Calculated properties

Fe5B2Ge (I4/mcm), with the lattice vectors of Fe5B2Si by GGA-PBE => calculated VBM–CBM gap 0.00 eV